## Mg2TiRh3 [P4/mmm]
r²SCAN results
mean Bader charge (Mg): 1.58 e
mean Bader charge (Ti): 1.53 e
mean Bader charge (Rh): -1.56 e

## tetragonal Y₃Ge (yttrium germanide) [P4₂/n, no. 86]
r²SCAN results
mean Bader charge (Y): 0.84 e
mean Bader charge (Ge): -2.51 e

## Ba2BiInTe5 [Cmc21]
r²SCAN+rVV10 results
mean Bader charge (Ba): 1.42 e
mean Bader charge (Bi): 0.84 e
mean Bader charge (In): 0.78 e
mean Bader charge (Te): -0.89 e

## LiTbSe2 [R-3m]
r²SCAN results
mean Bader charge (Li): 0.91 e
mean Bader charge (Tb): 1.88 e
mean Bader charge (Se): -1.39 e

## monoclinic intermetallic Zn₈Ga₂Al [C2/m, no. 12]
r²SCAN results
mean Bader charge (Zn): -0.10 e
mean Bader charge (Ga): -0.05 e
mean Bader charge (Al): 0.88 e

## InCr5Se8 [F-43m]
r²SCAN results
mean Bader charge (In): 1.15 e
mean Bader charge (Cr): 1.21 e
mean Bader charge (Se): -0.90 e

## LiSr2SiO4F [P21/m]
r²SCAN results
mean Bader charge (Li): 0.91 e
mean Bader charge (Sr): 1.64 e
mean Bader charge (Si): 3.29 e
mean Bader charge (O): -1.65 e
mean Bader charge (F): -0.89 e

## triclinic Tm₂(C₂O₄)₃·6H₂O [P-1, no. 2]
r²SCAN+rVV10 results
mean Bader charge (Tm): 2.31 e
mean Bader charge (H): 0.63 e
mean Bader charge (C): 1.76 e
mean Bader charge (O): -1.27 e

## tetragonal UPdSb₂ (uranium palladium antimonide) [P4/nmm, no. 129]
r²SCAN results
mean Bader charge (U): 1.52 e
mean Bader charge (Pd): -0.57 e
mean Bader charge (Sb): -0.48 e

## orthorhombic Y₃GaTe₂ (yttrium gallium telluride) [Immm, no. 71]
r²SCAN+rVV10 results
mean Bader charge (Y): 1.66 e
mean Bader charge (Ga): -2.05 e
mean Bader charge (Te): -1.47 e

## Ag7S2F2 [C2/m]
r²SCAN results
mean Bader charge (Ag): 0.41 e
mean Bader charge (S): -0.66 e
mean Bader charge (F): -0.77 e

## Li2Mn(SO4)2 [P21/c]
r²SCAN+U results
mean Bader charge (Li): 0.91 e
mean Bader charge (Mn): 1.64 e
mean Bader charge (S): 4.11 e
mean Bader charge (O): -1.46 e

## monoclinic CsK₂CuF₆ (cesium potassium copper fluoride) [P2₁/c, no. 14]
r²SCAN results
mean Bader charge (Cs): 0.93 e
mean Bader charge (K): 0.90 e
mean Bader charge (Cu): 1.75 e
mean Bader charge (F): -0.74 e

## monoclinic Rb₂CoPt₂Se₄ (rubidium cobalt platinum selenide) [C2/m, no. 12]
r²SCAN+rVV10 results
mean Bader charge (Rb): 0.81 e
mean Bader charge (Co): 0.53 e
mean Bader charge (Pt): -0.13 e
mean Bader charge (Se): -0.47 e

## tetragonal intermetallic LaY₂Pd₉ [P4/mmm, no. 123]
r²SCAN results
mean Bader charge (La): 1.46 e
mean Bader charge (Y): 1.74 e
mean Bader charge (Pd): -0.55 e

## Y3Sc [Cmcm]
r²SCAN results
mean Bader charge (Y): 0.22 e
mean Bader charge (Sc): -0.46 e